First-principles data

C6H2B2Cl2Se4 (P-1), at 2 GPa | HSE06+D3 (remark: doubtful) | m$_h$* (harmonic average over directions) 2.089 m0
TaMo$_2$S$_5$Te (P3m1) | r2SCAN+D3(BJ) | C$_{33}$ 52.31 GPa | C$_{44}$ 16.40 GPa | ν$_{VRH}$ 0.230
MoIr2Co (Cmcm), +1.5% biaxial strain in the (001) plane, other dimensions held | DFT (r2SCAN) | average distance from each atom to its closest neighbor 2.633 angstrom | d$_{min}$(Co–first shell) 2.629 angstrom | distance from cobalt to the furthest atom in its first coordination sphere 2.747 angstrom
FeCu$_8$ (I4/mmm) | OFR2 (remark: doubtful: it includes the strain energy of another functional's geometry) | formation energy 0.1 eV/atom
CaBi2HfO6 (P-6m2) | DFT (PBEsol) | volume per atom 15 Å^3/atom
AlTeS (P2$_1$/c) | PET-OMAD-S (machine-learned potential) | formation energy -0.6 eV/atom
BaPdAs (P-6m2) | DFT (r2SCAN) | B$_0$ 65 GPa
C12H8Br2CuN4 (P-1) | N12 | theoretical E$_g$ 0.6 eV
ZrNb2C2 (Immm) | DFT (PBEsol) | lowest zone-centre optic mode frequency (negative when imaginary) 170.1 cm⁻¹
Hf$_2$FeIr$_2$CoGa$_2$ (P-4m2) | hybrid DFT (HSE06) | magnetization M 0.1 μB per atom
W$_2$MoSiC$_4$ (P3m1), P3m1 chemical order, 40% hetero-pairs | DFT (PBEsol) | DOS near E$_F$ (about ±0.4 eV) 0.548 states/eV per atom | relative energy vs. the P3m1 ordering with 20% heteroatomic pairs -1.467 meV atom⁻¹
Pt$_4$Au$_3$Sn (I4/mmm) | SG4 | formation energy -0.1 eV/atom